First-principles data

formula  symmetry  system  functional  remark  calculated band gap Eg [eV]  lab value
tetragonal LuPtGe3  I4mm, tetragonal  with the lattice vectors of LaPtGe3  DFT (LDA)  -  0.0  -
Mg2SiO4  Fd-3m  -  OFR2  -  5.2  Mg2SiO4 (forsterite, Pnma): band gap 8.7 eV (300 K, normal-incidence specular reflectance)
monoclinic zinc monoselenide (ZnSe)  Cm, monoclinic  -  DSH  -  3.0  ZnSe (F-43m): band gap 2.58 eV (298 K, direct)
YInCu2O4  P2/m  -  DFT-r2SCAN  -  1.6  -
orthorhombic Al5AsSb4  Imm2, orthorhombic  with the lattice vectors of Ga5AsSb4  DFT (LDA)  -  0.9  -
monoclinic BaSr3Mg2As4  Cm, monoclinic  under uniaxial strain of -0.75% in the [001] direction  GLLB-SC  -  2.4  -
AuBO2  C2/m  on the lattice of AgBO2  HSE12s  -  2.6  -
ScPd2Zn3  P4mm  -  N12  -  0.0  -
trigonal Ga5AlPSb5  P3m1, trigonal  -  HISS+SOC  doubtful: so small a gap may close between the k-points  0.1  -
rock-salt titanium(III) nitride  Fm-3m, cubic  (111) in-plane biaxial strain of +2.4%  HISS  -  0.0  unstrained TiN (rock-salt (B1), Fm-3m): band gap 0 eV (a metal, no gap)
tetragonal BeOsGe  I4mm, tetragonal  -  TM  -  0.5  -
AuLaO2  R-3m  on the lattice of AgLaO2  DFT-HSE06  -  4.0  -
NiCoO2  R-3m  on the lattice of PtCoO2  DFT-PBEsol  -  0.0  -
orthorhombic Be2CdSSe2  Cmc2_1, orthorhombic  -  GW (G₀W₀@r2SCAN)  -  4.0  -
tetragonal MgSn2GeO4  I4mm, tetragonal  -  r2SCAN+rVV10  -  1.7  -
monoclinic Cs2KInBr4  P2/m, monoclinic  P = 6 GPa  DFT (LDA)  -  2.3  -
GaAl2NP2  P3m1  -1% biaxial strain in the (0001) plane  TASK  -  1.3  -
trigonal CdPbSSe  P3m1, trigonal  -  DFT (LDA)  -  0.7  -
Ba2SrPd6Sn3  C2/m  -  DFT-HSE06  -  0.0  -
diamond-cubic germanium  Fd-3m, cubic  -  DFT-r2SCAN  -  0.3  -
cubic antiperovskite Sr3SnO  -  -  DFT-HSE06  -  0.2  -
rhombohedral YZnPO  R-3m, rhombohedral  -  DFT-HSE06  -  2.1  -
Nb4Rh4SbAs3  P-43m  -  DFT-HSE06  -  0.0  -
triclinic K2Ag2Cd2SeS3  P1, triclinic  -  vdW-DF3-opt2  -  1.7  -